DFT results

Formula	Symmetry	Case	Theory	Remark	Isotropic HFCC of ²⁹Si [MHz]	A$_{dip}$(²⁹Si) (A∥ = A$_{iso}$ + 2A_dip) [MHz]
4H-SiC	-	Hg dopant on a Si site (Hg$_{Si}$), 4H polytype, charge 0, spin 1, on the hexagonal site of Si, about Cs symmetry, nucleus: Si with 4 C at 1.85 to 1.89 Å, 1.85 Å from the atom with the most spin, mean of 4 alike	r²SCAN on HSE06 geometries	the isotropic part lacks core polarization	9.32	-0.22
diamond cubic Si	Fd-3m	Ga on Si's site next to interstitial Cr, charge 0, spin 5/2, about C3v symmetry, nucleus: Si with 4 Si at 2.32 to 2.35 Å, 4.82 Å from the atom with the most spin, mean of 3 alike	DD-PBE0 on HSE06 geometries	the isotropic part lacks core polarization	-5.91	-0.44